We ran GGA-PBEsol on tetragonal CeHfN₂ (P4/mmm) and found that its DOS near EF (about ±0.2 eV) is 0.692 states/eV per atom and its average Fermi velocity is 4.110 10⁵ m/s.

When a nanosheet of TaMoS₂Se₂ is calculated with PW91, the DOS near EF (about ±0.2 eV) is 0.511 states/eV per atom.